Computed values

When the reaction O-Pd(acac)* + H2 → O-PdH* + Hacac (co-reactant's ligand exchange; following O-H* + Pd(acac)2 → O-Pd(acac)* + Hacac; the grafted Pd is bonded to one O and one OH of the surface) on SiO$_{2}$(101) (α-cristobalite, 4.9 single silanols/nm²) (1.63 nm² surface cell) is calculated with HSE06-D3(BJ)//r2SCAN+rVV10 (remark: r2SCAN+rVV10 missed its lab check on barriers), the E$_{act}$ (adsorbed reactants → TS) is 1.08 eV, the transition-state energy relative to the separated reactants is 0.99 eV, the E(TS) − E(adsorbed products) is 0.97 eV and the effective barrier with desorption included (largest climb from any state to a later one along the reaction path) is 1.14 eV. We ran rev-vdW-DF2//r2SCAN+rVV10 on the reaction SiHCl2* → SiHCl* + Cl* (decomposition of an adsorbed fragment; the group's Cl moves to a surface Ge atom that is three or more bonds from its site, and its Si atom bonds to a surface Ge atom that is two bonds from its site) at the two atoms of one dimer (Ge-SiHCl2 and Ge-H) on otherwise clean Ge(001)-2×1 (2.56 nm² cell) (remark: r2SCAN+rVV10 missed its lab check on barriers; a state with two lone dangling bonds may have a lower, spin-polarized form; the reference surface relaxed to a lower form) and found that its activation energy is 1.06 eV and its reverse barrier height E$_{b}$,rev is 0.30 eV.